Simulation summary

| Crystal | Space group | Case | Method | Remark | Result |
|---|---|---|---|---|---|
| amorphous gallium-zinc oxide (1:1 Ga:Zn) | - | O atom (bonded to 1 Ga and 2 Zn; 2.90 Å from the defect) at an O vacancy holding one H (charge -1; as H on metal; the missing O was bonded to 2 Ga and 1 Zn; nearest metals Zn at 1.7 Å, Ga at 1.7 Å, Ga at 2.1 Å, Zn at 3.4 Å and Ga at 3.5 Å) | r²SCAN | not checked against measurements; a learned potential made the glass; metals trap two of the electrons; without the cell's charged background, about 0.2 eV higher per unit of positive charge; with the core hole its sign may differ | initial-state contribution to the O 1s binding energy shift from the average over O atoms in the defect-free film -0.41 eV; initial-state ΔBE(O 1s) vs. the same atom without the defect 0.04 eV |
| ruthenium aluminide | Pm-3m | unsupported (110) film with a thickness of 0.63 nm, made, slab of 3 atomic layers, ordered F adlayer (7.9 atoms/nm²) on the top surface, 300 K, transport along [001], projected onto atomic spheres | r²SCAN | - | relative contribution of adsorbed fluorine to the ballistic conductance 0.9 % |
| 4H-SiC | P63mc | Cl on C's site next to P on C's site, 4H polytype, charge -1, spin 1/2, on the hexagonal site of C and the quasi-cubic site of C, about C1 symmetry, nucleus: Cl with 2 Si at 2.13 to 2.38 Å, part of the defect, 2.38 Å from the atom with the most spin | HSE | probably depends on the cell's size | ³⁵Cl NQCC -22.5 MHz; η 0.61; local spin population from Voronoi analysis 0.022 electrons; PAW-sphere s spin population of the atom 0.004 electrons; net p-electron spin within the atom's projector augmented-wave sphere 0.009 electrons; integrated d spin density inside the atomic PAW sphere 0.003 electrons |
| h-boron nitride | - | substitutional Mg on the B site next to the H interstitial, at the measured lattice, charge +1, spin 1/2, about C1 symmetry, nucleus: N with 2 B at 1.44 Å and 1 Mg at 2.00 Å, with the most spin | HSE | - | principal component of A(¹⁴N) with the smallest absolute value 3.64 MHz; ¹⁴N HFC principal value A_ii (second largest in magnitude) 5.02 MHz; largest-magnitude principal value of the ¹⁴N hyperfine tensor 93.7 MHz; core-polarization contribution to the ¹⁴N isotropic hyperfine coupling constant -29.5 MHz |
| reaction Ni(tmeda)Cl* + Al(CH3)3Cl* → Ni(tmeda)(CH3)Cl* + Al(CH3)2Cl* on Al-terminated Ni2Al3(10-11) | - | tmeda: tetramethylethylenediamine | harmonic transition-state theory on RPBE//rev-vdW-DF2 | a bond is so stretched that an adsorbate may be little more than its pieces | common logarithm of the rate constant of the back reaction in s⁻¹ per site, at 300 °C and unit coverages 3.1 |
| elementary step IrCl3* → IrCl2* + Cl* on C2H5-covered Ir(111) with 4.8 preadsorbed C2H5 per nm² | - | slab area 1.03 × 10⁻¹⁴ cm² per cell | harmonic transition-state theory on RPBE//rev-vdW-DF2 | the layer rearranges into a higher form than its reference, and a lower one may exist; may be too fast, as any rise to the separated fragments isn't counted | log10(k_f/s⁻¹) at 200 °C 7.8; log10(k_f/s⁻¹) at 300 °C 8.7; log10(k_f/s⁻¹) at 400 °C 9.3; log10 of the probability of reaction per impinging gas molecule at 300 °C, provided the layer does not block it -0.2 |
| an O vacancy near the interface of orthorhombic HfO2(100) on amorphous SiO2 | - | 0.3 Å into the orthorhombic HfO2 from interface 1, at a site bonded to 2 Hf + 1 Si | HSE | one site in one model; this method missed its lab check | isotropic part of the 29Si hyperfine tensor at the atom with the largest spin, charge state +1 -1341.8 MHz |
| a-Ga2O3 | - | Ga atom (bonded to 5 O; 2.67 Å from the defect) at interstitial H (charge +1; as a hydroxyl; nearest metals Ga at 2.4 Å, Ga at 2.4 Å, Ga at 2.6 Å, Ga at 2.7 Å and Ga at 3.4 Å) | r²SCAN | such values missed their lab check; a learned potential made the glass | ⁷¹Ga C_Q -13.5 MHz; quadrupole asymmetry parameter η 0.51 |
| Ti2N (dititanium nitride) | P42/mnm | migration of the I interstitial, in the fastest direction, along [001], under 1 bar of I2, as if the solution stayed dilute and no compound formed | PBEsol + harmonic transition-state theory on rescaled r2SCAN geometries and vibrations | not checked against measurements; the lowest interstitial has a host atom off its site, which may take a high barrier to reach; in the undisturbed crystal it would dissolve less, bind to vacancies more strongly and perhaps move faster; the small cell strains the interstitial, raising its energy; the small cell strains the saddle, raising its energy; one saddle of the network is mostly a move of host atoms, with an assumed prefactor; reaching this path from the most stable site may cost more | log₁₀ of the permeability Φ (atoms m⁻¹ s⁻¹) at 100 °C -75.1; log₁₀ of the permeability Φ (atoms m⁻¹ s⁻¹) at 400 °C -34.3; log₁₀ of the permeability Φ (atoms m⁻¹ s⁻¹) at 800 °C -15.3 |
| reaction HfCp2Cl* → HfCpCl* + (Cp)* on Hf/N-terminated HfN(100) | - | - | rev-vdW-DF2 | this method puts whole depositions too far uphill | surface reaction energy ΔE, each adsorbate in its own cell -0.41 eV |
| TaC | Fm-3m | dissolved Mg, rich limits set by the pure elements or spontaneous vacancies, ignoring other compounds | RPBE on r2SCAN geometries | not checked against measurements | Q_int (equilibrium, Ta-rich, from the most stable site) 10.88 eV; Q_int (equilibrium, C-rich, from the most stable site) 11.30 eV |
| the aqueous cleavage of the Ge-Ge bond of Ge(GeH3)3-GeH3 (a cluster model of germanium) by NH2O⁻ | - | 3 further explicit waters, etchant at 1 mol/L, direct path with no adduct | ωB97M-V/SMD//B3LYP-D4 | this method missed its lab check; the change with temperature is unreliable; ωB97M-V's barriers for Ge and SiGe are far above those from measured etch rates | Gibbs free energy barrier at 80 °C (largest rise from the reactants or any preceding minimum) 140.6 kJ/mol; log10(k_Eyring/s⁻¹) per bond at 80 °C with 1 mol/L etchant -7.9 |
| zinc blende Al0.67Sc0.33N with Zn on 8.33% of the cation sites and Hf on 8.33% of the cation sites | - | stress-free, one quasi-random Al24Sc16Hf4Zn4N48 cell | HSE06 on r2SCAN+rVV10 geometries | not checked against measurements | relative energy (wurtzite phase = 0) 126.8 meV per formula unit |
| a free-standing (100) film of 6 cation layers cut from body-centred tetragonal (P42/mnm) ZnO | - | indexed on a 5.5 × 5.5 × 3.3 Å cell, 2×1 cell, with 2 HF taken up on each face per 36 Å² cell | r2SCAN+rVV10 | not checked against measurements | diagonal component of the surface stress tensor along the 6.51 Å cell edge (tension positive) 0.49 N/m; τ_⊥ (surface stress normal to the 6.51 Å cell edge, tension positive) 0.86 N/m; absolute shear surface stress along the 6.51 Å lattice vector 0.00 N/m |
| alpha-alumina | R-3c | substitutional C on the Al site next to an Al vacancy, charge +2, spin 2, about C1 symmetry, nucleus: Al with 6 O at 1.83 to 2.01 Å, 1.86 Å from the atom with the most spin | r2SCAN on HSE06 geometries | the ground state is unsure | ²⁷Al quadrupolar coupling constant -2.64 MHz; local spin population from Voronoi analysis -0.007 electrons |
| non-crystalline In–Ga–Zn oxide with [In]:[Ga]:[Zn] = 10:1:1 | - | O atom (bonded to 4 In; 3.97 Å from the defect) at interstitial H (charge -1; as H on metal; nearest metals In at 1.8 Å, In at 2.6 Å, In at 2.9 Å, In at 3.0 Å and In at 3.1 Å) | HSE06 on r2SCAN geometries | such values missed their lab check; a learned potential made the glass; the structure isn't a minimum in HSE06; usually not the lowest form at this charge | C_Q(¹⁷O) -1.60 MHz |
| bare MgO(100) surface | - | surface Mg atom (bonded to 4 O, and to 2 F of the adsorbate; level with the adsorbate-free surface's top heavy atom) beside the adsorbed product of the step WF6 → WF5* + F*, adsorption density 0.71 nm⁻² | PBEsol ΔSCF on r2SCAN+rVV10 geometries | its lab check passed, but had no case like this; the product may have lower forms | Mg 2p3/2 relative binding energy (substrate line set to zero) 0.64 eV |
| diamond cubic silicon | - | Au substitutional next to the Li interstitial, charge 0, spin 1, about C3v symmetry, nucleus: Si with 4 Si at 2.35 to 2.36 Å, 3.84 Å from the atom with the most spin, mean of 6 alike | PBEsol on HSE06 geometries | the ground state is unsure; the isotropic part lacks core polarization | ²⁹Si Fermi contact term -4.99 MHz; A_dip(²⁹Si) (A∥ = A_iso + 2A_dip) -1.60 MHz |
| m-Hf0.5Zr0.5O2 (111) slab in vacuum (P21/c, 6 cation layers) | - | Hf and Zr in alternate planes, bare, doped with 1 La for Hf and 1 interstitial H per 49 Å² cell, dopants in the second cation layer | r2SCAN+rVV10 | not checked against measurements | mean effective coordination number (ECoN) of La 7.1; mean La–ligand bond length 2.444 Å; average Bader charge on the lanthanum atoms 2.18 e; shortest d(La–H) 3.71 Å; average change in bond vectors far from the dopants 0.01 Å |
| NiF2 (110) surface | - | reaction Ni* + 2 F* + Ga(NMe2)3(g) → Ni vacancy + NiF(NMe2)(g) + GaF(NMe2)2(g) at a top Ni atom (originally bonded to 5 F), periodic surface cell, 1.20 nm² in area | rev-vdW-DF2//r2SCAN+rVV10 | r2SCAN+rVV10 missed its lab check on which materials etch | overall reaction energy per atom removed 3.37 eV |
| P-substituted TiO2 (rutile phase, 4 P replacing Ti, 1 Ti vacancy, 12 f.u. cell) | - | most stable configuration found, fully relaxed cell, C2 symmetry | r2SCAN+rVV10 | not checked against measurements; the rutile cell is partly reconstructed | O-projected weight of the valence band edge 0.96; Ti character of the CBM 0.90; O character of the CBM 0.10 |
| amorphous gallium-zinc oxide (1:2 Ga:Zn) | - | O atom (bonded to 1 Ga and 3 Zn; 3.24 Å from the defect) at interstitial H (charge -1; as a hydroxyl; nearest metals Ga at 2.3 Å, Zn at 2.4 Å, Ga at 2.6 Å, Ga at 2.7 Å and Zn at 2.8 Å) | r²SCAN | not checked against measurements; a learned potential made the glass; it may ionize in a larger cell; metals trap two of the electrons, and in HSE06 such forms are almost never as stable as charge +1; without the cell's charged background, about 0.2 eV higher per unit of positive charge; with the core hole its sign may differ | initial-state contribution to the O 1s binding energy shift from the average over O atoms in the defect-free film 0.22 eV; initial-state ΔBE(O 1s) vs. the same atom without the defect 0.00 eV |
| cubic diamond (carbon) | - | W substitutional, charge -1, spin 1/2, about D2d symmetry, nucleus: C with 4 C at 1.53 to 1.55 Å, 4.38 Å from the atom with the most spin, mean of 4 alike | r2SCAN on HSE06 geometries | - | local spin population from Voronoi analysis 0.001 electrons |
| a free-standing (100) film of 6 cation layers cut from polar orthorhombic (Pca21) HfO2 | - | polar axis c, 1×2 cell, bare, doped with 1 Y for Hf and 1 interstitial H per 51 Å² cell, dopants in the middle layers | PBEsol on r2SCAN+rVV10 geometries | not checked against measurements; the doped film is only metastable | Y substitution energy, bixbyite Y2O3 and H2O in, monoclinic HfO2 out 0.222 eV per Y; absolute difference in vacuum-level step between the doped and undoped films 0.23 eV |
| beta-Si3N4 | P63/m | Hf on Si's site next to a vacancy of N, charge -2, spin 1/2, on the N site with 3 Si at a mean 1.74 Å, about Cs symmetry, nucleus: Si with 4 N at 1.68 to 1.75 Å, 3.03 Å from the atom with the most spin, mean of 2 alike | DD-PBE0 on HSE06 geometries | - | local spin population from Voronoi analysis 0.003 electrons |
| hydroxylated monoclinic HfO2(-111), with 2.3 terminal OH, 2.3 bridging OH and 2.3 H2O per nm² | - | N atom (bonded to 2 C and Hf; N-C 1.45 Å, N-Hf 2.07 Å; one of 2 alike) of intact adsorbed Hf(NMe2)4, coverage 0.76 per nm² | HSE06 ΔSCF on r2SCAN+rVV10 geometries | not checked against measurements; at best metastable, as a reacted form is lower; a bond of the surface opens | N 1s BE shift from N attached to 2 C and one Hf in TDMAHf vapor -0.79 eV |
| Al(C2H5)3 adsorbate on Al/Ni-terminated NiAl(110) with a preadsorbed iPr-amd density of 1.2 nm⁻² | - | 1.64 nm² cell, iPr-amd: N,N'-diisopropylacetamidinate | rev-vdW-DF2 | the layer rearranges into a higher form than its reference, and a lower one may exist | shortest Al–Ni bond length between adsorbate and surface 2.48 Å; minimum Al-Al bond length between adsorbate and surface 2.81 Å; shortest C–Ni bond length between adsorbate and surface 2.11 Å; longest aluminum-carbon bond length in the adsorbate 2.31 Å; C–C bond length in the adsorbate 1.53 Å; Al–H bond length in the adsorbate 1.98 Å |
| baddeleyite (zirconia) | - | substitutional Ca on the Zr site next to substitutional Si on the Zr site, charge -2, C1 symmetry, local vibrational mode: the 3rd highest of 3 | PBEsol at r2SCAN's lattice | its lab check passed, but had no case like this; may lie within the host's longitudinal optical band | harmonic vibrational frequency 798 1/cm |
| aqueous cleavage of the Si-N bond of the silicon oxynitride cluster model Si(OSiH3)2(NH2)-NHSiH3 by HF with H3PO4 | - | reactants plus 3 explicit H2O, preformed etchant complex conc. 1 M, associative mechanism, alt. to lowest path found | r2SCAN-D4/SMD//B3LYP-D4 | this method missed its lab check; a structure keeps a stray imaginary mode; ωB97M-V's Si-N barriers are far below those from measured etch rates | Gibbs free energy barrier at 25 °C (largest rise from the reactants or any preceding minimum) 70.5 kJ/mol |
| amorphous indium-zinc oxide (5:1 In:Zn) | - | In atom (bonded to 5 O; 3.87 Å from the defect) at an O vacancy holding one H (charge +1; as H on metal; the missing O was bonded to 3 In; nearest metals In at 2.0 Å, In at 2.3 Å, In at 2.3 Å, Zn at 3.0 Å and In at 3.4 Å) | LAK on r2SCAN geometries | such values missed their lab check, which had only other elements; a learned potential made the glass | nuclear quadrupole interaction constant C_Q(¹¹⁵In) 166 MHz |
| titanium monosilicide | Pnma | substitutional Zn on the Ti site | optB86b-vdW on r2SCAN geometries | not checked against measurements | dissolution energy of Zn with elemental bulk Zn and Ti as reference states 3.17 eV |
| non-crystalline In–Ga–Zn oxide with [In]:[Ga]:[Zn] = 2:1:1 | - | O atom (neighbours Ga at 1.82 Å (which has 4 O), In at 2.25 Å (6 O), In at 2.31 Å (6 O), In at 2.39 Å (6 O); 2.19 Å from the defect) at an O vacancy (charge +2; the missing O was bonded to 2 In and 1 Ga; nearest metals In at 2.0 Å, In at 2.3 Å, Ga at 2.5 Å, In at 3.1 Å and In at 3.4 Å) | r2SCAN ΔSCF | not checked against measurements; a learned potential made the glass; includes a lasting rearrangement of the glass; without the cell's charged background, about 0.2 eV higher per unit of positive charge | O 1s core-level binding energy shift relative to the O average in the defect-free film 0.68 eV |